{"formula": "Na2MgPb", "sg": "P63/mmc", "xc": "LDA", "remark": "doubtful: it includes the strain energy of another functional's geometry", "formation energy [eV atom⁻¹]": -0.18}
{"formula": "rhombohedral TiBiFe2O6", "sg": "R3", "case": "under biaxial strain of +1% in the (0001) plane", "xc": "GGA-PBEsol", "V/N [Å^3/atom]": 11.4}
{"formula": "hexagonal SrGa2", "sg": "P6/mmm", "xc": "LDA", "incompressibility [GPa]": 51}
{"formula": "HfZrN2Cl2", "case": "sheet", "xc": "LDA", "mean 2D Young's modulus [N/m]": 135.4}
{"formula": "monoclinic In5GaN6", "sg": "Cm", "case": "[001] axis strained by +1.6%, remaining dimensions unchanged", "xc": "LDA", "strain energy per atom [meV per atom]": 2.155, "uniaxial stress (tension positive) [GPa]": 3.597}
{"formula": "trigonal HgZn3S2Te2", "sg": "P3m1", "xc": "PET-OMat-S (machine-learned potential)", "V/N [Å^3/atom]": 26.5}
{"formula": "trigonal MgZn3O4", "sg": "P3m1", "case": "under biaxial strain of +1.6% in the (0001) plane", "xc": "GLLB-SC", "electron effective mass m* [mₑ]": 0.29}
{"formula": "cubic Si4GeC3", "sg": "P-43m", "case": "-0.5% [111] uniaxial strain", "xc": "optB86b-vdW", "remark": "doubtful", "DOS within ~0.2 eV of EF [states/eV per atom]": 0.113}
{"formula": "CuS", "sg": "P42/mmc", "case": "+1% uniaxial strain along [110]", "xc": "GGA-PBE", "DOS within ~0.2 eV of EF [states/eV per atom]": 0.398, "avg. Fermi velocity vF [10⁵ m/s]": 6.138, "strain energy per atom [meV per atom]": 0.045, "uniaxial stress (tension positive) [GPa]": 0.099}
{"formula": "rhombohedral TaSi7C8", "sg": "R3m", "case": "+0.8% [0001] uniaxial strain", "xc": "GFN1-xTB (tight binding)", "calculated VBM–CBM gap [eV]": 0.00}
{"formula": "HfZr2N3", "sg": "Immm", "xc": "GGA-PBEsol", "formation energy [eV atom⁻¹]": -1.92}
{"formula": "orthorhombic Ti2TaVSi4", "sg": "Pmm2", "xc": "GGA-PBE", "unit-cell edge length a [Å]": 2.924, "lattice parameter b [Å]": 8.223, "c lattice constant [Å]": 4.938, "volumetric mass density [g/cm³]": 6.154, "average nearest-neighbor distance [Å]": 2.621, "min. Ti–1NN distance [Å]": 2.623}
{"formula": "trigonal SbGa4AlN6", "sg": "P3m1", "xc": "PET-OMAD-S (machine-learned potential)", "formation energy [eV atom⁻¹]": -0.48}
{"formula": "tetragonal Ag3Ga4", "sg": "I4/mmm", "xc": "LDA", "remark": "doubtful: it includes the strain energy of another functional's geometry", "formation energy [eV atom⁻¹]": 0.03}
{"formula": "orthorhombic Hf3Nb5N8", "sg": "Fmm2", "case": "under biaxial strain of +1.5% in the (001) plane", "xc": "GGA-PBEsol", "remark": "doubtful: the average over energy may be far from the value at the Fermi level itself, and can even change the other way", "DOS within ~0.4 eV of EF [states/eV per atom]": 0.335}
{"formula": "LiAlSn2O6", "sg": "R3", "xc": "rigid-ion Morse (force field)", "incompressibility [GPa]": 170}